Simulation summary

With r²SCAN, we obtain for the (110) surface of IrCoGe2 in Fm-3m (8.5 Å film) an avg. NN distance rNN of 2.530 Å, a film thickness measured between the outermost atomic centers of 6.645 Å and a minimum distance between any two atoms of 2.456 Å. With r2SCAN+D3(BJ), we obtain for a two-dimensional structure of Ta2CSb2 in R-3m (3 layers) (remark: doubtful) an electron work function of 4.5 eV.